Computed values

We ran DFT (r2SCAN) on Sc3Te2S (space group Immm) and found that its mean atomic volume is 23 A^3/atom.